Zn2SeS [P3m1], Mg substituting for Zn (next to 3 S and 1 Se), 1 in 16
functional: DFT (r2SCAN)
unit-cell parameter a: 3.917 angstrom
lattice parameter c: 12.85 angstrom
average distance from the impurity site to the 4 nearest atoms: 2.470 angstrom
ΔV_atom/V_atom: 0.961 %